First-principles data

| formula | space group | case | method | remark | result | measured |
|---|---|---|---|---|---|---|
| Al2InScO6 | R3, rhombohedral | - | SevenNet-0 (machine-learned potential) | - | isotropic aggregate VS 4.165 km/s; Debye temperature ΘD from the average sound velocity 634.9 K | - |
| ZrSnTe4 | P2/m | - | PBE+D3(BJ) | - | average layer spacing d_avg 6.345 angstrom | - |
| Al3InPAs3 | Pmm2 | - | PBE | - | bulk modulus K 66 GPa | - |
| Ti2LaKO6 | Amm2, orthorhombic | neutral missing oxygen atom (site 2 of 3), 40-atom supercell, elemental reference states | PBEsol | - | ΔEf 4.79 eV | - |
| MgZn2O3 | P3m1 | neutral Mg vacancy (site 2 of 2), 36-atom cell, from the pure elements | SevenNet-0 (machine-learned potential) | - | ΔEf 7.94 eV | - |
| Al5GaAsP5 | Pmm2, orthorhombic | neutral phosphorus antisite on the aluminum site (next to 4 P), 24-atom supercell, elemental reference states | r2SCAN | doubtful: it includes the strain energy of another functional's geometry | ΔEf 3.50 eV | - |
| Bi2O2S | I4/mmm | (101) surface, 3.7 Å film | PBE | - | electron affinity (EA) 3.38 eV | - |
| ordered Ge0.5Si2.5N4 | I-4, tetragonal | neutral missing nitrogen atom (next to 1 Ge and 2 Si), 28 atoms/cell | HSE06 | - | calculated largest spacing between adjacent energy levels near the Fermi level 1.564 eV; calculated HOMO-LUMO gap 1.222 eV; total spin magnetic moment of the cell 1 μ_B; largest local magnetic moment (spin contribution) 0.176 μ_B | - |
| SnZnNiFe(110) slab | P4mm, tetragonal | slab thickness = 8.6 Å | MACE-MPA-0 (machine-learned potential) | - | E_surf 0.53 J m-2 | - |
| ordered Zr0.2Ti0.8N | I4/mmm, tetragonal | - | PET-MAD-S 1.6 (machine-learned potential) | - | VRH shear modulus G 146.2 GPa; Young's modulus (Voigt–Reuss–Hill average) 364.9 GPa; C11 427.7 GPa; C12 205.0 GPa; C13 99.31 GPa; C33 511.9 GPa | - |
| GeBi2I2 | R-3m, rhombohedral | 2D sheet, 1 monolayer | PBE+D3(BJ) | - | work function 4.70 eV | - |
| alpha-Ta(110) slab | - | slab thickness = 18.5 Å | rVV10 | doubtful: it includes the strain energy of another functional's geometry | E_surf 2.58 J m-2 | Ta (Im-3m): mean surface energy 2.5 J/m² (solid at melting point) |
| PbSbO2Br | I4mm, tetragonal | neutral missing antimony atom, 25-atom supercell, elemental reference states | PBE | - | ΔEf 3.93 eV | - |
| ordered InP0.5As0.5 | I-42d, tetragonal | - | PBE | without LO-TO splitting | highest optical phonon frequency at Γ 301 cm-1 | - |
| C | - | silicon at a substitutional site in a sheet, at an equibiaxial in-plane strain of +3.2%, 1 of every 32 replaced | HSE03 | - | electron affinity (EA) 4.21 eV | - |
| IrPd3 | Pm-3m | - | PBE | - | formation energy from the elements 0.15 eV per atom | - |
| Ag2Y(100) slab | I4/mmm, tetragonal | slab thickness = 7.3 Å | LDA | - | mean density of states in a window of roughly ±0.2 eV centred on EF 0.656 states/eV per atom | - |
| ordered GaAs0.2Sb0.8 | Cm, monoclinic | - | PBEsol | - | formation energy from the elements -0.15 eV per atom | - |
| AlB2-type YB2 | P6/mmm, hexagonal | scandium dopant on an yttrium site, sublattice concentration 1/8 | PBEsol | - | mean density of states in a window of roughly ±0.4 eV centred on EF 0.337 states/eV per atom | - |
| MnTe2(001) slab | Pa-3, cubic | slab thickness = 13.4 Å | PBE | - | film thickness (nucleus to nucleus) 11.87 angstrom; minimum distance between any two atoms 2.671 angstrom | - |
| HfNi4P2 | P42/mnm | - | PET-OMat-S (machine-learned potential) | - | formation energy from the elements -0.78 eV per atom | - |
| delta-GaSe | - | 2D sheet, 1 monolayer | PBE+D4 | doubtful: it includes the strain energy of another functional's geometry | formation energy from the elements -0.49 eV per atom | - |
| SnAl2O5 | Cmcm, orthorhombic | - | PBEsol | - | crystallographic density Dx 4.751 g/cc; mean nearest-neighbor separation 1.886 angstrom; lattice parameter a 3.649 angstrom; b-axis length 9.619 angstrom; unit cell dimension c 10.06 angstrom; mean bond length at the Sn site for 6-fold coordination 2.069 angstrom | - |
| Ru2BiTiO6 | R3, rhombohedral | - | WC | doubtful | formation energy from the elements -1.47 eV per atom | - |
| CrZrTi3N5 | Cm, monoclinic | - | LAK | doubtful: it includes the strain energy of another functional's geometry | formation energy from the elements -1.52 eV per atom | - |
| Lu2AlGaB8 | Amm2 | neutral Lu vacancy, 24-atom cell | PBEsol | - | mean density of states in a window of roughly ±0.4 eV centred on EF 0.149 states/eV per atom | - |
| Hf3Sb2S3(10-10) slab | P-62m, hexagonal | slab thickness = 12.5 Å | PET-MAD-S 1.6 (machine-learned potential) | - | E_surf 1.24 J m-2 | - |
| Ni2GeSi | Pmc21 | - | LDA | doubtful: it includes the strain energy of another functional's geometry | formation energy from the elements -0.46 eV per atom | - |
| tetragonal WSi2 | I4/mmm | neutral Si vacancy, under -3.6% of biaxial strain in the (001) plane, 27-atom cell, W-rich | RPBE | - | ΔEf 0.92 eV | - |
| Cd2SrP2 | - | (0001)-oriented slab, thickness t ≈ 15 Å (ordered-cell indices), Pb substitution at the outermost Cd sites | PBE | - | electron affinity (EA) 3.10 eV | - |
| NiCoB2(100) slab | P21/m, monoclinic | slab thickness = 3.7 Å | PBEsol | - | E_surf 2.88 J m-2 | - |
| β-SiC(110) slab | - | 20.1 Å slab, dangling bonds saturated with H | PBEsol | - | electron affinity (EA) 3.61 eV | - |